When BaCuN (P42/mmc) is calculated with r2SCAN+rVV10, the shear modulus is 36 GPa and the Young's modulus is 94 GPa.
When Zn4P2BrCl (I-42m, #121) is calculated with r2SCAN, the bulk modulus is 51 GPa.
We ran r2SCAN+rVV10 on BaB2S (P4/mmm) and found that its formation energy is -1.23 eV/atom.
We ran r2SCAN on a (110)-oriented surface of Re6Hf2Y (Cmcm, #63) and found that its work function is 4.01 eV.
When SnLa2Sb2Te3 (P4/nmm, #129) is calculated with r2SCAN+rVV10, the calculated band gap is 0.00 eV.
When Zn3Ni8GeSi12 (F-43m, #216) is calculated with r2SCAN, the bulk modulus is 161 GPa.
When LuGeSe3 (R-3, #148) is calculated with HSE06+D3, the calculated band gap is 1.99 eV.
When MoNbInO7 (P21/m, #11) is calculated with r2SCAN+rVV10, the volume is 13.0 Å³/atom.
When the (80-1) surface of Cu4Mg4NiO9 (C2/m) (slab: large) is calculated with RPBE (remark: relaxed again to a volume 9% larger than its try's), the adsorption energy of OH by RPBE is 0.96 eV.
We ran r2SCAN+U on Na2Ca6Mn8Si15H3O45B (P1, #1) and found that its largest atomic moment is 4.24 μB, its magnetisation is 0.00 T and its lead of parallel spins over the best other order is -11 meV per magnetic atom.
We ran r2SCAN+rVV10 on a (001)-oriented surface of SnLa3CsTe3 (P21/m, #11) (remark: may be polar) and found that its surface energy is 0.73 J/m2.
Experiment gives Lu2O3 (Ia-3) an electronic permittivity of 4. We ran r2SCAN on cubic Lu2O3 and found that its electronic permittivity by r2SCAN is 3.87.
We ran r2SCAN on a (10-17)-oriented surface of PaLaB4C2 (R-3m, #166) and found that its surface energy is 1.67 J/m2.
When BeZnS2 (I-42d, #122) is calculated with an optimally tuned hybrid with spin-orbit coupling, the calculated band gap is 4.77 eV.
When BiYTe3 (R-3, #148) is calculated with r2SCAN+rVV10, the formation energy is -0.88 eV/atom.
We ran DD-r2SCANH with spin-orbit coupling on GaCsS2-mC16 and found that its calculated band gap is 5.48 eV.
When a (111)-oriented surface of ZnIr2Zr (P4/mmm, #123) is calculated with r2SCAN, the work function is 4.73 eV.
When a (01-18)-oriented surface of Hf5Al2N3 (R-3m, #166) is calculated with r2SCAN, the surface energy is 1.93 J/m2.
We ran r2SCAN on NaLa4AgO8 (Pmna) and found that its volume is 15.3 Å³/atom.
When Nb6HfMgO11 (P21/m, #11) is calculated with r2SCAN0, the calculated band gap is 1.88 eV.
When GdVO4 (I41/a) is calculated with r2SCAN, the largest atomic moment is 6.89 μB, the magnetisation is 0.00 T and the lead of parallel spins over the best other order is -1 meV per magnetic atom.
When WMo2Ni3Pd3 (Pmmn) (compare: mixture) is calculated with BEEF-vdW, the formation energy in BEEF-vdW is -0.026 eV per atom, the spread of the formation energy over BEEF-vdW's ensemble is 0.053 eV per atom, the spread of the energy above the mixture of its competing phases is 17 meV per atom and the share of the ensemble in which it lies below the mixture of its competing phases is 1 %.
We ran PBEsol on Pt6Sn5 (C2/c) and found that its shear modulus is 47 GPa and its Young's modulus is 128 GPa.
We ran r2SCAN+rVV10 on La5ThW2O13Cl5 (P-1) and found that its volume is 15.6 Å³/atom.